Computed values

r²SCAN predicts that Zr₂NbB₆ (R-3m) has a formation enthalpy of -0.96 eV per atom.
GGA-PBEsol gives W5RuNi2 (P-4m2) a formation enthalpy of 0.07 eV per atom.
WC gives MgCuGaTe3 (Cm) (remark: doubtful: it includes the strain energy of another functional's geometry) a formation enthalpy of -0.35 eV per atom.
r2SCAN+D3(BJ) predicts that C7H6N4Te3 (P-1) has a formation enthalpy of 0.16 eV per atom.
GGA-PBEsol gives Ca2Se3 (P-1) a formation enthalpy of -1.50 eV per atom.
SG4 predicts that Al₃B₃Sb₄As₂ (P3m1) has a formation enthalpy of 0.29 eV per atom.
r²SCAN gives BaLaFe₂O₅ (P4/mmm) (remark: doubtful) a formation enthalpy of -2.55 eV per atom.
HSE gives Mg₂AgAu₃Cu₁₀ (Cm) (remark: doubtful: this method may have relaxed the cell to another structure than the given one) a formation enthalpy of -0.03 eV per atom.
r²SCAN predicts that GdMgAsO (P4/nmm) has a formation enthalpy of -2.17 eV per atom.
MACE-MPA-0 (machine-learned potential) gives Cu₄O₃ (I4₁/amd) a formation enthalpy of -0.61 eV per atom.
OFR2 predicts that Ta4AlGa (Cmmm) has a formation enthalpy of -0.13 eV per atom.
GGA-PBEsol predicts that CaMoMnP₂ (I-4m2) has a formation enthalpy of -0.72 eV per atom.
OFR2 gives Y₃Ni₂Ag₃ (P-62m) (remark: doubtful: it includes the strain energy of another functional's geometry) a formation enthalpy of -0.34 eV per atom.
r²SCAN gives Ba₂InSbO₆ (P4/mmm) a formation enthalpy of -2.39 eV per atom.
r2SCAN+D3(BJ) predicts that PbH₃F (Pnma) has a formation enthalpy of -0.27 eV per atom.
r²SCAN gives In₂GaPSb₂ (I-4m2) a formation enthalpy of -0.25 eV per atom.
r²SCAN predicts that ordered NbW₀.₂₅Mo₀.₇₅ (I4/mmm) (I4/mmm site ordering, fraction of unlike pairs = 50%) has a formation enthalpy of -0.11 eV per atom.
LDA predicts that Ag8In3Bi (R3m) (remark: doubtful: it includes the strain energy of another functional's geometry) has a formation enthalpy of 0.04 eV per atom.
GGA-PBEsol gives La₆C₂BiSb (Fm-3m) a formation enthalpy of -0.55 eV per atom.
r2SCAN-L predicts that MnPtCoGe (F-43m) has a formation enthalpy of -0.24 eV per atom.
rVV10 predicts that GeBi2Sb2S7 (P-3m1) has a formation enthalpy of -0.42 eV per atom.
r²SCAN predicts that Cs₂CuAuI₆ (I4/mmm) has a formation enthalpy of -0.99 eV per atom.
vdW-DF2 gives CoNi₂Sn₄ (R-3m) (remark: doubtful: it includes the strain energy of another functional's geometry) a formation enthalpy of 0.11 eV per atom.
LDA predicts that Cs2TlCl5 (I4mm) has a formation enthalpy of -1.73 eV per atom.